[PBEsol on HSE06 geometries] monoclinic HfO₂, W–Y defect pair (WHf–YHf), charge -1, spin 1, about C1 symmetry, nucleus: W with 7 O at 1.99 to 2.19 Å, part of the defect and with the most spin (remark: transition-metal guests' couplings missed their lab check; the orbital term is left out, and may be large; the isotropic part lacks core polarization): axial hyperfine parameter b for ¹⁸³W (with A∥ = a + 2b) = 9.93 MHz
[r2SCAN on HSE06 geometries] ordered Hf₀.₅Zr₀.₅O₂ (space group Pc), Al–W defect pair (AlHf–WHf), polar orthorhombic phase, Hf and Zr in alternate (001) planes, charge 0, spin 1/2, about C1 symmetry, nucleus: W with 7 O at 1.89 to 2.29 Å, part of the defect and with the most spin (remark: transition-metal guests' couplings missed their lab check; the orbital term is left out, and may be large; the isotropic part lacks core polarization; in a test radical the isotropic part was over 25% off the all-electron value): axial hyperfine parameter b for ¹⁸³W (with A∥ = a + 2b) = -30.9 MHz
[DD-PBE0 on HSE06 geometries] diamond cubic Si (space group Fd-3m), W on Si's site, charge -1, spin 1/2, about D2d symmetry, nucleus: W with 4 Si at 2.41 Å, part of the defect and with the most spin (remark: transition-metal guests' couplings missed their lab check; the orbital term is left out, and may be large; the isotropic part lacks core polarization): axial hyperfine parameter b for ¹⁸³W (with A∥ = a + 2b) = 15.0 MHz
[r2SCAN on HSE06 geometries] antiferrodistortive SrTiO₃, W substitutional on Ti (WTi), charge +1, spin 1/2, about C1 symmetry, nucleus: W with 6 O at 1.88 to 1.97 Å, part of the defect and with the most spin (remark: transition-metal guests' couplings missed their lab check; some of the distortion may be the host's own; the orbital term is left out, and may be large; the isotropic part lacks core polarization; in a test radical the isotropic part was over 25% off the all-electron value): axial hyperfine parameter b for ¹⁸³W (with A∥ = a + 2b) = -12.7 MHz
[DD-PBE0 on HSE06 geometries] 3C-SiC, W substitutional on Si (WSi), 3C polytype, charge 0, spin 1, about Td symmetry, nucleus: W with 4 C at 2.03 Å, part of the defect and with the most spin (remark: transition-metal guests' couplings missed their lab check; the orbital term is left out, and may be large; the isotropic part lacks core polarization): axial hyperfine parameter b for ¹⁸³W (with A∥ = a + 2b) = 0.00 MHz